First-principles data

PBEsol on HSE06 geometries run on wurtzite gallium nitride, N interstitial next to a substitutional B impurity at the Ga site, charge +1, spin 1, about Cs symmetry, nucleus: Ga with 4 N at 1.89 to 2.12 Å, 2.12 Å from the atom with the most spin (remark: the isotropic part lacks core polarization) finished: gallium-69 contact hyperfine constant = 14.7 MHz, axial hyperfine coupling constant b of ⁶⁹Ga (with A∥ = a + 2b) = 4.19 MHz
DD-PBE0 on HSE06 geometries run on beta-gallium oxide (C2/m, No. 12), Ga vacancy, charge -1, spin 1, on the Ga site with 4 O at a mean 1.84 Å, about C2h symmetry, nucleus: Ga with 4 O at 1.82 to 1.88 Å, 3.24 Å from the atom with the most spin, mean of 4 alike (remark: the isotropic part lacks core polarization) finished: gallium-69 contact hyperfine constant = -1.51 MHz, axial hyperfine coupling constant b of ⁶⁹Ga (with A∥ = a + 2b) = 0.20 MHz
DD-PBE0 on HSE06 geometries run on monoclinic IGZO (P2/m, No. 10), Ga vacancy next to a substitutional W impurity at the In site, Ga and Zn ordered in rows, charge +2, spin 1, on the In site with 6 O at a mean 2.19 Å, about C1 symmetry, nucleus: Ga with 5 O at 1.82 to 2.16 Å, 2.16 Å from the atom with the most spin (remark: the isotropic part lacks core polarization) finished: gallium-69 contact hyperfine constant = -25.6 MHz, axial hyperfine coupling constant b of ⁶⁹Ga (with A∥ = a + 2b) = -0.33 MHz